Q: What does HSE06 give for a W atom occupying a Hf lattice site in o-HfO₂ in Pca2₁ (total magnetization (μB): 2 for q = 0, 3 for q = -1) (remark: such energies were too low in their lab check)?
A: The vertical excitation energy from the defect level to the CBM, initial charge state -1 is 2.68 eV and the Eem for hole capture at q = -1 (vertical, if radiative) is 3.40 eV.

Q: What does DD-r²SCAN give for a C–P defect pair (C(Ge)–P(Ge)) in diamond-cubic Ge (total magnetization (μB): 1 for q = 0, 0 for q = -1) (remark: the pair isn't bound at some charges; such values missed their lab check)?
A: The vertical excitation energy from the defect level to the CBM, initial charge state -1 is 0.27 eV, the Eem for hole capture at q = -1 (vertical, if radiative) is 0.43 eV and the vertical excitation energy from the VBM to the defect level, initial charge state 0 is 0.69 eV.

Q: What does HSE06 give for a Ta–H defect pair (Ta(Hf)–Hᵢ) in HfZrO₄ in Pc (net spin moment: 1 μB for charge -1, 0 μB for charge -2, metastable defect configuration for charge -2) (remark: a lower electronic state was found; such energies were too low in their lab check)?
A: The vertical excitation energy from the defect level to the CBM, initial charge state -2 is 1.74 eV.

Task: estimate the HSE06 result for a Se atom occupying an O lattice site in cubic In₂O₃ (total magnetization (μB): 0 for q = +2, 1 for q = +1) (remark: one charge is never the lowest (negative U); such energies were too low in their lab check).
Answer: vertical excitation energy from the defect level to the CBM, initial charge state +1 2.43 eV

Q: What does HSE06 give for an Y atom occupying a Ca lattice site in CaF₂ in Fm3̄m (net spin moment: 1 μB for charge 0, 0 μB for charge -1, metastable defect configuration for charge 0) (remark: one charge is never the lowest (negative U); such energies were too low in their lab check)?
A: The vertical excitation energy from the defect level to the CBM, initial charge state -1 is 2.45 eV and the Eem for hole capture at q = -1 (vertical, if radiative) is 6.99 eV.

Task: estimate the HISS result for Ir on Ti's site in rutile TiO2 in P42/mnm (net spin 0 μB at charge -1 and 1 μB at charge -2) (remark: depends on the cell's size; such values missed their lab check).
Answer: vertical excitation energy from the defect level to the CBM, initial charge state -2 1.86 eV

Q: What does r²SCAN give for a Bi atom occupying a La lattice site in hexagonal La₂O₃ in P3̄m1 (total magnetization (μB): 1 for q = +1, 0 for q = 0) (remark: one charge is never the lowest (negative U); the host also self-traps holes; such energies were too low in their lab check)?
A: The vertical excitation energy from the VBM to the defect level, initial charge state +1 is 1.08 eV.

Task: estimate the r²SCAN result for Zn on Si's site in zinc-blende SiGe in F-43m (an ordered alloy, net spin 2 μB at charge 0 and 1 μB at charge -1) (remark: the spin is unsure; depends on the cell's size; such energies were too low in their lab check).
Answer: vertical excitation energy from the defect level to the CBM, initial charge state -1 0.68 eV and Eem for hole capture at q = -1 (vertical, if radiative) 0.09 eV

Task: estimate the HSE06 result for a S–Zr defect pair (S(O)–Zr(Si)) in alpha-quartz SiO₂ in P3₂21 (total magnetization (μB): 1 for q = -1, 0 for q = -2) (remark: it has rearranged away from the named sites; a lower electronic state was found; such energies were too low in their lab check).
Answer: vertical excitation energy from the defect level to the CBM, initial charge state -2 2.90 eV and Eem for hole capture at q = -2 (vertical, if radiative) 4.92 eV

Task: estimate the r²SCAN result for interstitial Rh in zinc-blende GaAs in F-43m (net spin 1 μB at charge 0 and 0 μB at charge -1) (remark: such energies were too low in their lab check).
Answer: vertical excitation energy from the defect level to the CBM, initial charge state -1 0.51 eV and Eem for hole capture at q = -1 (vertical, if radiative) 0.44 eV

Q: What does r²SCAN give for an Al atom occupying an Y lattice site in C-type Y₂O₃ (Y site in a shell of 6 O, mean radius 2.28 Å, charge states 0 and -1 with net moments of 0 μB and 1 μB respectively) (remark: such energies were too low in their lab check)?
A: The vertical excitation energy from the defect level to the CBM, initial charge state -1 is 1.38 eV.

Q: What does HISS give for a Pb atom occupying a Ga lattice site in beta-Ga₂O₃ in C2/m (Ga site in a shell of 6 O, mean radius 2.00 Å, charge states +1 and 0 with net moments of 0 μB and 1 μB respectively) (remark: one charge is never the lowest (negative U); such values missed their lab check)?
A: The vertical excitation energy from the defect level to the CBM, initial charge state 0 is 2.64 eV.

Q: What does HISS give for a Tc atom occupying a Zr lattice site in m-ZrO₂ (net spin moment: 2 μB for charge -3, 1 μB for charge -4, metastable defect configuration for charge -3) (remark: one charge is never the lowest (negative U); such values missed their lab check)?
A: The vertical excitation energy from the defect level to the CBM, initial charge state -4 is 2.01 eV.

Task: estimate the HISS result for a N–Zn defect pair (N(O)–Zn(Ga)) in InGaZnO₄ in P2/m (cation-ordered model, O sublattice site surrounded by 1 Ga + 3 In at 2.15 Å on average, spin moment 1 μB at charge +3 and 2 μB at charge +2, higher-energy local minimum at charge +2) (remark: it has rearranged away from the named sites; an unsure charge correction; such values missed their lab check).
Answer: vertical excitation energy from the defect level to the CBM, initial charge state +2 1.74 eV and Eem for hole capture at q = +2 (vertical, if radiative) 2.30 eV